First-principles data

With vdW-DF2, we obtain for La4Se3SO4 (Cm, no. 8) (remark: doubtful: it includes the strain energy of another functional's geometry) a mixing enthalpy with respect to Cmce LaSO and Cmce LaSeO of 4.319 meV per atom.